## Zr(C₂H₄)Br₃ adsorbed on Al-terminated D023-ZrAl₃(110)
rev-vdW-DF2 results
Zr-H bond length within the adsorbate: 2.25 Å
C-C bond length within the adsorbate: 1.54 Å